DFT results

monoclinic HfO2, iridium-on-hafnium substitution, net magnetization 0 μB (q = +1), 1 μB (q = 0) | r2SCAN (remark: the spin is unsure; a lower electronic state was found; from an extrapolated curve; such barriers missed their lab check, and real ones can be far lower) | classical e⁻ capture barrier (CCD curve crossing, q_initial = +1) 1.58 eV
pristine RuAl (110) facet, C atom (in C5MoO5; bonded to O and Mo, and to 2 Ru and Al of the surface) of reacted Mo(CO)6 (split into C5MoO5 (on Al and Ru) and CO (on Al and Ru)), surface coverage 1.00 nm⁻² | r2SCAN ΔSCF on r2SCAN+rVV10 geometries (remark: not checked against measurements; other products may be lower) | chemical shift ΔEb of the C 1s photoelectron line after adding the work function of the surface without adsorbates, taking C attached to O and Mo in gas-phase Mo hexacarbonyl as zero -3.64 eV | initial-state part of the C 1s shift (relative to C bonded to O and Mo in gaseous hexacarbonylmolybdenum, after adding the adsorbate-free surface's work function) -0.56 eV | final-state (screening) part of the C 1s shift (relative to C bonded to O and Mo in gaseous hexacarbonylmolybdenum, after adding the adsorbate-free surface's work function) -3.08 eV